According to DFT (PBE), TaNb6P7 (P-6m2, No. 187) has a ΔE_f of -1.01 eV/atom.